Simulation summary

tetragonal SrZn$_2$Al$_6$ in P4/mmm, Ca dopant on a Sr site (Ca$_{Sr}$), 1/4 substitution by PET-MAD-S 1.6 (machine-learned potential) → energy of substitution -0.08 eV